Relaxed structures from a DFT study of interstitial H at the Lomer edge dislocation in C (Fd-3m)

They can include metastable forms and reference structures, such as a clean host or a free molecule. Learned potentials proposed many of the starting structures, and made any amorphous part.

The defect in the dipole's cell (C560H, charge +1), relaxed in r2SCAN:
561
Lattice="12.608 -12.6352 -1.2587 12.6073 12.6352 1.2585 0 0 10.0687" pbc="T T T"
C 12.608 -11.272 0
C 13.981 -10.379 -0.001
C 11.471 -10.334 0
C 12.909 -7.665 -0.001
C 15.446 -7.688 -0.001
C 7.974 -7.569 -0.001
C 10.436 -7.63 0
C 11.687 -6.756 -0.001
C 14.191 -6.769 -0.001
C 16.754 -6.783 -0.001
C 6.721 -6.735 -0.001
C 9.223 -6.74 -0.001
C 5.481 -4.23 0
C 7.962 -4.23 -0.001
C 10.398 -4.131 -0.001
C 12.868 -4.067 -0.001
C 15.417 -4.033 -0.001
C 18.029 -3.984 -0.001
C 20.655 -3.983 -0.001
C 6.721 -3.433 -0.001
C 4.309 -3.303 0
C 9.134 -3.303 -0.001
C 11.558 -3.188 -0.001
C 14.068 -3.144 -0.001
C 16.663 -3.097 -0.001
C 22.018 -3.091 -0.001
C 19.353 -3.023 -0.001
C 5.92 -0.848 -0.001
C 7.517 -0.848 -0.001
C 0.983 -0.472 -0.001
C 3.495 -0.545 -0.001
C 9.938 -0.544 -0.001
C 12.436 -0.467 -0.001
C 17.935 -0.483 -0.001
C 14.932 -0.408 -0.001
C 23.667 -0.423 -0.001
C 21.069 -0.312 -0.001
C 16.612 -2.193 1.249
C 16.976 2.437 1.25
C 12.467 -12.159 1.258
C 14.065 -9.484 1.258
C 11.56 -9.441 1.258
C 12.868 -8.561 1.258
C 15.413 -8.6 1.258
C 10.401 -8.499 1.259
C 6.721 -5.9 1.258
C 9.222 -5.893 1.258
C 11.687 -5.873 1.258
C 14.191 -5.861 1.258
C 16.755 -5.855 1.258
C 19.334 -5.853 1.259
C 5.469 -5.066 1.258
C 7.975 -5.066 1.258
C 10.435 -5.001 1.258
C 12.91 -4.964 1.258
C 15.449 -4.945 1.258
C 18.041 -4.912 1.259
C 6.721 -2.624 1.258
C 4.375 -2.437 1.258
C 9.066 -2.437 1.258
C 11.465 -2.296 1.258
C 13.981 -2.249 1.256
C 22.088 -2.186 1.259
C 19.373 -2.113 1.272
C 5.635 -1.675 1.258
C 7.805 -1.674 1.258
C 3.314 -1.433 1.258
C 10.125 -1.431 1.258
C 12.597 -1.353 1.258
C 15.135 -1.291 1.257
C 17.873 -1.252 1.277
C 23.525 -1.308 1.258
C 20.899 -1.193 1.261
C 5.166 1.189 1.258
C 8.27 1.19 1.258
C 2.533 1.311 1.258
C 10.897 1.316 1.259
C 13.417 1.381 1.264
C 22.742 1.437 1.259
C 15.862 1.481 1.27
C 18.24 1.651 1.258
C 20.424 1.681 1.262
C 6.719 2.074 1.258
C 3.974 2.185 1.258
C 9.46 2.188 1.259
C 12.052 2.268 1.261
C 14.539 2.341 1.27
C 21.682 2.445 1.26
C 19.325 2.619 1.256
C 5.427 4.904 1.258
C 8.016 4.904 1.258
C 10.602 4.951 1.259
C 13.136 4.979 1.26
C 15.613 5.008 1.258
C 18.074 5.068 1.258
C 6.723 5.844 1.258
C 9.298 5.853 1.258
C 11.858 5.871 1.259
C 14.362 5.882 1.258
C 16.827 5.897 1.258
C 15.653 8.504 1.258
C 10.644 8.602 1.258
C 13.187 8.567 1.258
C 14.494 9.446 1.258
C 11.991 9.488 1.258
C 12.607 -11.272 2.517
C 13.98 -10.379 2.516
C 11.471 -10.334 2.517
C 12.909 -7.665 2.516
C 15.446 -7.688 2.516
C 7.974 -7.569 2.516
C 10.436 -7.63 2.517
C 11.687 -6.756 2.517
C 14.191 -6.769 2.516
C 16.754 -6.783 2.517
C 6.721 -6.735 2.516
C 9.223 -6.74 2.516
C 5.481 -4.23 2.517
C 7.962 -4.231 2.517
C 10.398 -4.131 2.516
C 12.867 -4.067 2.515
C 15.416 -4.031 2.515
C 18.026 -3.979 2.518
C 20.653 -3.981 2.521
C 6.721 -3.433 2.517
C 4.31 -3.303 2.517
C 9.134 -3.303 2.517
C 11.558 -3.188 2.517
C 14.066 -3.144 2.516
C 16.657 -3.089 2.516
C 22.017 -3.09 2.518
C 19.35 -3.019 2.526
C 5.921 -0.848 2.517
C 7.519 -0.847 2.517
C 0.982 -0.471 2.517
C 3.495 -0.545 2.517
C 9.944 -0.544 2.517
C 12.456 -0.468 2.517
C 14.992 -0.42 2.517
C 23.665 -0.423 2.517
C 17.639 -0.326 2.51
C 21.06 -0.312 2.519
C 4.998 0.312 2.517
C 8.44 0.313 2.517
C 2.392 0.427 2.517
C 11.044 0.43 2.517
C 13.573 0.484 2.518
C 22.563 0.549 2.517
C 16.084 0.553 2.507
C 18.538 0.844 2.52
C 20.138 0.849 2.517
C 6.72 2.998 2.517
C 4.041 3.089 2.517
C 9.397 3.092 2.518
C 11.976 3.159 2.52
C 14.476 3.211 2.524
C 16.914 3.303 2.515
C 21.744 3.308 2.518
C 19.326 3.43 2.515
C 5.409 3.97 2.517
C 8.032 3.971 2.517
C 10.633 4.039 2.518
C 13.173 4.085 2.521
C 15.648 4.138 2.516
C 18.086 4.231 2.515
C 20.569 4.23 2.515
C 16.828 6.743 2.517
C 9.302 6.78 2.518
C 11.861 6.776 2.518
C 14.365 6.763 2.517
C 15.616 7.635 2.517
C 8.023 7.723 2.518
C 10.608 7.691 2.517
C 13.144 7.671 2.517
C 14.585 10.339 2.517
C 12.077 10.383 2.517
C 13.449 11.277 2.517
C 12.467 -12.159 3.775
C 14.065 -9.484 3.775
C 11.56 -9.441 3.775
C 12.868 -8.561 3.775
C 15.413 -8.6 3.775
C 10.401 -8.5 3.775
C 6.721 -5.9 3.775
C 9.222 -5.893 3.775
C 11.687 -5.873 3.775
C 14.191 -5.86 3.775
C 16.754 -5.853 3.775
C 19.332 -5.851 3.776
C 5.469 -5.066 3.775
C 7.975 -5.066 3.775
C 10.435 -5.001 3.775
C 12.909 -4.964 3.775
C 15.448 -4.944 3.775
C 18.038 -4.909 3.776
C 6.721 -2.624 3.775
C 4.376 -2.437 3.775
C 9.066 -2.437 3.775
C 11.466 -2.296 3.775
C 13.979 -2.251 3.774
C 16.587 -2.184 3.774
C 22.083 -2.185 3.776
C 19.344 -2.082 3.778
C 5.635 -1.675 3.775
C 7.806 -1.674 3.775
C 3.314 -1.433 3.775
C 10.128 -1.432 3.775
C 12.602 -1.357 3.775
C 15.139 -1.306 3.775
C 23.523 -1.308 3.775
C 17.781 -1.194 3.776
C 20.891 -1.19 3.776
C 5.166 1.189 3.775
C 8.272 1.19 3.776
C 2.533 1.311 3.775
C 10.905 1.313 3.776
C 13.439 1.367 3.776
C 15.918 1.437 3.773
C 22.741 1.436 3.775
C 18.244 1.673 3.776
C 20.418 1.676 3.776
C 6.72 2.074 3.775
C 3.974 2.185 3.775
C 9.464 2.187 3.776
C 12.065 2.26 3.776
C 14.575 2.305 3.776
C 16.982 2.438 3.774
C 21.678 2.441 3.776
C 19.329 2.624 3.775
C 5.427 4.904 3.776
C 8.016 4.904 3.776
C 10.603 4.95 3.776
C 13.138 4.976 3.777
C 15.615 5.006 3.776
C 18.075 5.066 3.775
C 6.723 5.845 3.776
C 9.299 5.853 3.776
C 11.858 5.869 3.777
C 14.364 5.88 3.776
C 16.828 5.896 3.775
C 15.653 8.504 3.775
C 10.643 8.603 3.776
C 13.187 8.567 3.775
C 14.494 9.446 3.775
C 11.99 9.488 3.776
C 12.607 -11.272 5.034
C 13.98 -10.379 5.034
C 11.471 -10.334 5.034
C 12.909 -7.664 5.034
C 15.446 -7.687 5.034
C 7.974 -7.569 5.034
C 10.437 -7.63 5.034
C 11.688 -6.756 5.034
C 14.191 -6.769 5.034
C 16.753 -6.782 5.034
C 6.721 -6.735 5.034
C 9.223 -6.74 5.034
C 5.481 -4.23 5.034
C 7.962 -4.231 5.034
C 10.398 -4.131 5.034
C 12.867 -4.068 5.034
C 15.414 -4.031 5.034
C 18.022 -3.973 5.034
C 20.648 -3.975 5.034
C 6.722 -3.433 5.034
C 4.31 -3.303 5.034
C 9.134 -3.303 5.034
C 11.558 -3.189 5.034
C 14.065 -3.146 5.034
C 16.652 -3.089 5.034
C 22.015 -3.089 5.034
C 19.338 -3.004 5.034
C 5.921 -0.848 5.034
C 7.52 -0.847 5.034
C 0.982 -0.471 5.034
C 3.494 -0.545 5.034
C 9.946 -0.545 5.034
C 12.46 -0.47 5.034
C 14.997 -0.422 5.034
C 23.664 -0.423 5.034
C 17.611 -0.313 5.034
C 21.057 -0.311 5.034
C 4.998 0.312 5.034
C 8.441 0.313 5.034
C 2.392 0.427 5.034
C 11.047 0.428 5.034
C 13.582 0.478 5.034
C 16.099 0.548 5.034
C 22.561 0.549 5.034
C 18.532 0.847 5.034
C 20.133 0.848 5.034
C 6.72 2.998 5.034
C 4.041 3.09 5.034
C 9.399 3.091 5.034
C 11.982 3.155 5.034
C 14.489 3.196 5.034
C 16.915 3.305 5.034
C 21.743 3.307 5.034
C 19.329 3.433 5.034
C 5.409 3.971 5.034
C 8.032 3.971 5.034
C 10.635 4.037 5.034
C 13.18 4.077 5.034
C 15.651 4.135 5.034
C 18.087 4.231 5.034
C 20.57 4.231 5.034
C 16.828 6.743 5.034
C 9.301 6.781 5.035
C 11.861 6.776 5.034
C 14.365 6.763 5.034
C 15.616 7.634 5.034
C 8.023 7.725 5.036
C 10.607 7.691 5.034
C 13.144 7.671 5.034
C 14.584 10.339 5.034
C 12.075 10.383 5.034
C 13.448 11.277 5.034
C 12.467 -12.159 6.292
C 14.065 -9.484 6.292
C 11.56 -9.441 6.292
C 12.868 -8.561 6.292
C 15.413 -8.6 6.292
C 10.401 -8.499 6.292
C 6.721 -5.9 6.292
C 9.223 -5.893 6.293
C 11.687 -5.873 6.292
C 14.191 -5.86 6.293
C 16.754 -5.853 6.292
C 19.332 -5.851 6.291
C 5.468 -5.066 6.292
C 7.975 -5.066 6.292
C 10.435 -5.001 6.292
C 12.909 -4.964 6.292
C 15.448 -4.944 6.292
C 18.038 -4.909 6.291
C 6.721 -2.624 6.292
C 4.376 -2.437 6.292
C 9.066 -2.437 6.292
C 11.466 -2.296 6.292
C 13.979 -2.251 6.293
C 16.587 -2.184 6.294
C 22.083 -2.185 6.291
C 19.344 -2.082 6.29
C 5.635 -1.675 6.292
C 7.806 -1.674 6.292
C 3.314 -1.433 6.292
C 10.128 -1.432 6.292
C 12.602 -1.357 6.292
C 15.139 -1.306 6.293
C 23.523 -1.308 6.292
C 17.781 -1.194 6.291
C 20.891 -1.19 6.291
C 5.166 1.189 6.292
C 8.272 1.19 6.292
C 2.533 1.311 6.292
C 10.905 1.313 6.292
C 13.439 1.367 6.291
C 15.918 1.437 6.294
C 22.741 1.436 6.292
C 18.244 1.673 6.291
C 20.418 1.676 6.291
C 6.72 2.074 6.292
C 3.974 2.185 6.292
C 9.464 2.187 6.292
C 12.065 2.26 6.291
C 14.575 2.305 6.292
C 16.982 2.438 6.294
C 21.678 2.441 6.292
C 19.329 2.624 6.292
C 5.427 4.904 6.292
C 8.016 4.904 6.292
C 10.603 4.95 6.291
C 13.138 4.976 6.29
C 15.615 5.006 6.292
C 18.075 5.066 6.292
C 6.723 5.845 6.292
C 9.299 5.853 6.292
C 11.859 5.869 6.291
C 14.364 5.88 6.292
C 16.828 5.896 6.292
C 15.653 8.504 6.292
C 10.642 8.603 6.292
C 13.187 8.567 6.292
C 14.494 9.446 6.292
C 11.989 9.489 6.292
C 18.026 -3.979 7.549
C 20.653 -3.981 7.546
C 22.017 -3.091 7.549
C 19.35 -3.019 7.541
C 21.06 -0.312 7.549
C 13.573 0.484 7.549
C 18.538 0.844 7.547
C 20.138 0.849 7.55
C 11.977 3.159 7.548
C 14.476 3.211 7.543
C 21.744 3.308 7.55
C 10.633 4.039 7.549
C 13.173 4.085 7.546
C 9.301 6.781 7.549
C 11.861 6.776 7.55
C 8.023 7.724 7.549
C 10.607 7.691 7.55
C 12.608 -11.272 7.551
C 13.981 -10.379 7.551
C 11.471 -10.334 7.551
C 12.909 -7.665 7.551
C 15.446 -7.688 7.551
C 7.974 -7.569 7.551
C 10.436 -7.63 7.551
C 11.687 -6.756 7.551
C 14.191 -6.769 7.551
C 16.754 -6.783 7.55
C 6.721 -6.735 7.551
C 9.223 -6.74 7.551
C 5.481 -4.23 7.551
C 7.962 -4.231 7.551
C 10.398 -4.131 7.551
C 12.867 -4.067 7.552
C 15.416 -4.031 7.553
C 6.721 -3.433 7.551
C 4.309 -3.303 7.551
C 9.133 -3.303 7.551
C 11.558 -3.188 7.551
C 14.066 -3.144 7.552
C 16.657 -3.089 7.551
C 5.921 -0.848 7.551
C 7.519 -0.847 7.551
C 0.982 -0.472 7.551
C 3.495 -0.545 7.551
C 9.944 -0.544 7.55
C 12.456 -0.468 7.55
C 14.992 -0.42 7.551
C 23.665 -0.423 7.55
C 17.639 -0.326 7.557
C 4.998 0.312 7.551
C 8.44 0.313 7.551
C 2.392 0.427 7.551
C 11.044 0.43 7.55
C 22.563 0.549 7.55
C 16.084 0.553 7.56
C 6.72 2.998 7.551
C 4.041 3.09 7.551
C 9.397 3.092 7.55
C 16.914 3.303 7.552
C 19.326 3.43 7.552
C 5.409 3.971 7.551
C 8.032 3.971 7.55
C 15.649 4.138 7.551
C 18.086 4.231 7.552
C 20.569 4.23 7.552
C 16.828 6.743 7.551
C 14.365 6.763 7.55
C 15.616 7.635 7.551
C 13.144 7.671 7.55
C 14.584 10.339 7.551
C 12.075 10.383 7.551
C 13.448 11.277 7.551
C 12.468 -12.159 8.809
C 14.065 -9.484 8.809
C 11.56 -9.441 8.809
C 12.868 -8.561 8.809
C 15.413 -8.6 8.809
C 10.401 -8.499 8.809
C 6.721 -5.899 8.809
C 9.223 -5.893 8.809
C 11.687 -5.873 8.81
C 14.191 -5.861 8.81
C 16.755 -5.855 8.809
C 19.334 -5.853 8.809
C 5.468 -5.065 8.809
C 7.975 -5.066 8.809
C 10.435 -5.001 8.809
C 12.91 -4.964 8.81
C 15.449 -4.945 8.809
C 18.041 -4.912 8.808
C 6.721 -2.624 8.809
C 4.375 -2.437 8.809
C 9.066 -2.437 8.809
C 11.465 -2.296 8.809
C 13.981 -2.249 8.811
C 16.612 -2.193 8.818
C 22.088 -2.186 8.808
C 19.373 -2.114 8.795
C 5.635 -1.675 8.809
C 7.805 -1.674 8.809
C 3.314 -1.433 8.809
C 10.125 -1.431 8.809
C 12.597 -1.353 8.809
C 15.135 -1.291 8.81
C 17.874 -1.252 8.79
C 23.525 -1.308 8.809
C 20.899 -1.193 8.806
C 5.166 1.189 8.809
C 8.27 1.19 8.809
C 2.533 1.311 8.809
C 10.897 1.316 8.808
C 13.417 1.381 8.803
C 22.742 1.437 8.808
C 15.862 1.481 8.797
C 18.24 1.651 8.809
C 20.424 1.681 8.805
C 6.719 2.074 8.809
C 3.974 2.185 8.809
C 9.46 2.188 8.809
C 12.052 2.268 8.806
C 14.539 2.341 8.798
C 16.976 2.437 8.817
C 21.682 2.445 8.807
C 19.325 2.619 8.812
C 5.427 4.904 8.809
C 8.016 4.904 8.809
C 10.602 4.95 8.808
C 13.136 4.979 8.807
C 15.613 5.008 8.809
C 18.074 5.068 8.81
C 6.723 5.845 8.809
C 9.298 5.853 8.809
C 11.858 5.87 8.808
C 14.362 5.882 8.809
C 16.827 5.897 8.809
C 15.653 8.505 8.809
C 10.643 8.603 8.809
C 13.187 8.567 8.809
C 14.494 9.446 8.809
C 11.99 9.488 8.809
H 16.821 0.027 10.068
C 4.998 0.312 10.068
C 8.437 0.313 10.068
C 2.392 0.427 10.068
C 11.032 0.433 10.068
C 13.524 0.507 10.068
C 22.567 0.549 10.068
C 15.827 0.712 10.068
C 18.597 0.821 10.068
C 20.168 0.864 10.068
C 6.72 2.998 10.068
C 4.041 3.089 10.068
C 9.396 3.092 10.068
C 11.975 3.16 10.068
C 14.471 3.217 10.068
C 16.913 3.307 10.068
C 21.744 3.308 10.068
C 19.325 3.43 10.068
C 5.409 3.97 10.068
C 8.031 3.972 10.068
C 10.632 4.04 10.068
C 13.17 4.089 10.068
C 15.646 4.141 10.068
C 18.086 4.232 10.068
C 20.569 4.23 10.068
C 16.828 6.743 10.068
C 9.302 6.78 10.067
C 11.861 6.776 10.068
C 14.364 6.764 10.068
C 15.616 7.635 10.068
C 8.023 7.723 10.066
C 10.608 7.691 10.068
C 13.143 7.671 10.068
C 14.585 10.339 10.068
C 12.077 10.383 10.068
C 13.449 11.277 10.068
